Crystal & Space group & Case & Theory & Remark & Electron effective mass [m₀] \\
\hline
Cu$_4$InGa$_3$O$_8$ & P-3m1 & biaxial ε$_∥$ = -1%, (10-10) plane & DFT-PBEsol & - & 0.55 \\
Ga3AlPAs3 & Cm & +2.4% biaxial strain in the (010) plane & GLLB-SC & - & 0.08 \\
TiSi3O8 & P3m1 & +4.5% biaxial strain in the (10-10) plane, other dimensions held & optB88-vdW & doubtful & 5.26 \\
Mg$_2$ZnO$_3$ & P-3m1 & (11-20) biaxial strain, ε$_∥$ = +1%, ε$_⊥$ = 0 & WC & - & 0.30 \\